Computed values

crystal & symmetry & system & functional & remark & result \\
\hline
Sr2AlSbO6 & Fm-3m & - & r2SCAN with independent particles and HSE06's gap, at 589 nm & - & refractive-index anisotropy Δn at 589 nm (when below the direct energy gap) 0.000; refractive index at 589 nm (for photon energies below the direct gap) 1.88 \\
monoclinic WGeAs & C2/m, No. 12 & (10-1) facet & r2SCAN & - & E$_{vac}$ − E$_{F}$ 4.7 eV \\
tetragonal ScTi$_{2}$Co$_{3}$ & P4/mmm, No. 123 & - & r2SCAN+rVV10, for the best-conducting or the mean polarisation & above a zero of ε1 at 1.03 eV that is too damped to count & lowest plasmon energy for the most conductive or the average polarisation 15.21 eV \\
delafossite CuGaO2 & R-3m & - & r2SCAN & - & formation energy -1.5 eV atom⁻¹ \\